monoclinic Cu2NiSiO5 (C2/m, no. 12); r2SCAN+U; calculated min. direct gap 1.20 eV